{"compound": "CdIn2SeS3", "space_group": "Imm2", "system": "(110) surface", "method": "DFT (r2SCAN)", "surface energy [J/m2]": 0.5}
{"compound": "SrTi2Nb2O6", "space_group": "P4/mmm", "method": "r2SCAN+U", "net magnetic moment [μB/atom]": 0.0}